Formula  Space group  Case  Theory  Remark  Result
Ga(OH)2(H2O)-OZn(OH)(H2O)2 in an aqueous medium  -  before any attack on the bond shown by the dash, its lowest tautomer has a proton moved  ωB97M-V/SMD//B3LYP-D4  -  Wiberg bond order between the central Ga and the leaving O 0.54; q_IAO(central Ga) 1.37 e; net atomic charge of the leaving O from IAO population analysis -0.97 e; E_HOMO -10.347 eV; LUMO eigenvalue (state may have diffuse character) 0.293 eV
NiSi  Pnma, no. 62  ruthenium substitutional on silicon, chemical potentials bounded by the elemental phases or spontaneous vacancy formation, competing compounds not considered  r2SCAN  not checked against measurements  defect formation energy of dissolved Ru, Ni-rich chemical potentials, bulk Ru reference 1.54 eV; defect formation energy of dissolved Ru, Si-rich chemical potentials, bulk Ru reference 2.48 eV
few-layer WSe2 (4 layers, stacking order AbA CaC AcA CbC)  -  sites labeled bottom to top, uppercase for anions and lowercase for cations  HSE06 on r2SCAN+rVV10 geometries  not checked against measurements  mean electrostatic potential at the atomic positions in layer 2 referenced to that in layer 1 (bottom layer counted first) 51.4 mV; mean electrostatic potential at the atomic positions in layer 3 referenced to that in layer 2 (bottom layer counted first) 0.0 mV; mean electrostatic potential at the atomic positions in layer 4 referenced to that in layer 3 (bottom layer counted first) -51.4 mV
wurtzite GaN co-doped with Ca (16.7% of cation sites) and Ta (8.33% of cation sites)  -  fully relaxed, single Ga36Ca8Ta4N48 SQS, single domain  HSE06  the same calculation in r2SCAN+rVV10 missed its lab check  piezoelectric coefficient d33 5.9 pm/V; piezoelectric coefficient d31 -2.7 pm/V; piezoelectric coefficient d15 -4.0 pm/V; effective piezoelectric coefficient d33,f of a clamped film along c 3.72 pm/V